Computed values

According to DFT (r2SCAN), CdGeK2Se4 (space group I-4, #82) (remark: without LO-TO splitting) has a highest zone-center phonon of 273 cm⁻¹.

According to DFT (r2SCAN), As3CsMg2Zn2 (space group Pmmm, #47) has an electron effective mass of 0.17 electron masses.

According to optB88-vdW, Rb2MgCdF6 (space group Fm-3m) (+2.25% biaxial strain in the (001) plane) has a computed smallest direct gap of 5.083 eV.

At the DFT (r2SCAN) level, AsGaIn3PSb2 (space group Cm, #8) shows a lattice constant a of 14.45 Å, a lattice constant b of 4.364 Å, a lattice constant c of 7.585 Å, a density of 5.385 g/cm³, a mean distance to the nearest neighbour of 2.565 Å and a β of the conventional cell of 99.96 °.